First-principles data

Crystal, Symmetry, Functional, Result
CaZnSiO4, Cmcm, DFT-r2SCAN, distance to the next valence band 0.21 eV
HgInNpI6, P312, r2SCAN+U, "electrons per atom (filled shells, Hg 5d) 10; band centre from the valence band top (filled shells, Hg 5d) -4.17 eV; electrons per atom (filled shells, In 5s) 1.1; band centre from the valence band top (filled shells, In 5s) -5.80 eV; electrons per atom (filled shells, In 5p) 1.6; electrons per atom (filled shells, Np 6d) 1.8"
K3Tl2AcO6, C2/m, DFT-r2SCAN, mean Bader charge (K) 0.82 e; mean Bader charge (Tl) 1.45 e; mean Bader charge (Ac) 2.19 e; mean Bader charge (O) -1.26 e
GdBr2F, P63/mmc, r2SCAN+rVV10, quadrupole coupling size (Br) 13.1 MHz; highest NQR line (Br) 6.57 MHz; field gradient Vzz (F) -6.32 ×10²¹ V/m²; field gradient's asymmetry (F) 0.00
Pt3Rh2Se10, P-3m1, r2SCAN+rVV10, energy of formation -0.45 eV/atom
YAgZnF6, P-31c, r2SCAN shifted to the HSE06 gap, refractive index at long wavelengths 1.51; electronic permittivity 2.28; refractive index at 589 nm 1.52; birefringence at long wavelengths 0.031; birefringence at 589 nm 0.032; Abbe number 72
Ac3O4Br, Cmcm, DFT-r2SCAN, hole mass (along b) 1.9 m_e; hole mass (along c) 2.7 m_e; hole mass (along a) 13 m_e
YScIn2O6, R3, DFT-r2SCAN, mean electron mass 0.41 m_e
Mn6C2N, P-31m, DFT-r2SCAN, mean Bader basin volume (Mn) 10.6 Å³; mean Bader basin volume (C) 9.5 Å³; mean Bader basin volume (N) 9.5 Å³
YMg2Zn9, R-3m, DFT-r2SCAN, reflectance (450 nm) 69 %; reflectance (550 nm) 68 %; reflectance (633 nm) 65 %; reflectance (650 nm) 66 %
BaCaTe4, P4/nbm, r2SCAN+rVV10, electron mass (in the ab plane) 0.35 m_e; electron mass (along c) 2.6 m_e
Na2LiPuBr6, R3, r2SCAN+rVV10, "sizes of spin moments (with spin-orbit coupling, Pu) 4.63 μB; net spin moment (with spin-orbit coupling) 4.86 μB per formula unit"